At the HSE06 level, an N vacancy with added F near the interface of Al2O3 on GaN(0001) (6.2 Å into the GaN from interface 2, the N face, (000-1), of GaN against Al2O3) (remark: one site in one model) shows a M$_{tot}$ (spin) for charge state 0 of 0.00 μB, a d$_{min}$ of the F atom (bond to Ga, q = 0) of 1.883 angstrom and a net atomic charge on the F atom from IAO population analysis, charge state 0 of -0.46 e.
According to r²SCAN on r²SCAN+rVV10 geometries, the reaction B-O + H2 → B-H + H-O of one molecule with one B-O bond in borosilicate glass with four B to 15 Si (modelled as Si30B8O72) (at one 1.36 Å bond picked as typical, with the attacked B bonded to 3 O, and the leaving O to 1 B and 1 Si at an angle of 125° to the bond) (remark: not checked against measurements; the glass is a bond-switching model) has an energy of the pre-reaction complex relative to the gas-phase molecule and the bare glass of -0.04 eV.